r2SCAN+rVV10 gives a free-standing (001) film of 6 cation layers cut from monoclinic (P21/c) HfO2 (with 1 HF taken up on each face per 26 Å² cell) (remark: not checked against measurements; sensitive to the arrangement of H; the k-mesh can miss a band edge) a mean IE of the two faces of 7.93 eV, an electron affinity E_vac − EC (avg. of both sides) of 3.22 eV and a calculated E_gap (counting any surface states) of 4.71 eV.
r2SCAN+rVV10 predicts that a free-standing (001) film of 12 cation layers cut from polar orthorhombic (Pca21) ZrO2 (polar axis c, bare, faces named by its polarization as cut) (remark: not checked against measurements; the film left that phase as it relaxed, and what it became depends on the search; the k-mesh can miss a band edge) has an IP of the P+ surface of 7.60 eV, an ionisation potential at the negatively polarised face of 7.61 eV, a χ (P⁺ surface) of 3.48 eV, an Eea (negatively polarised face) of 3.49 eV and a calculated E_gap (counting any surface states) of 4.12 eV.
HSE06 on r2SCAN+rVV10 geometries predicts that a free-standing Hf0.5Zr0.5O2 slab (parent phase: antipolar orthorhombic Pbca, orientation: (100), cation layers: 6) (indices based on a 10.0 × 5.2 × 5.1 Å unit cell, alternating Hf/Zr layers, 1 substitution(s) of 2 F for one O per 27 Å² on each side) (remark: this method missed its lab check; the k-mesh can miss a band edge) has an ionisation energy from the bulk band edge (mean of both faces) of 9.86 eV.